Calculated properties

Ga2Ir2La [I4/mmm, tetragonal] | r²SCAN | bulk modulus: 127 GPa
Sn2ZnCa4 [R-3m, rhombohedral] | LDA | calculated band gap: 0.0 eV
RuW2Ta2 [I4/mmm, tetragonal] | HSE06 (remark: without LO-TO splitting) | highest zone-center phonon frequency: 220 cm-1
Cu2Sr2O5 [Pbam, orthorhombic], under uniaxial strain of +1.2% in the [100] direction | r²SCAN | volume: 12 Å³/atom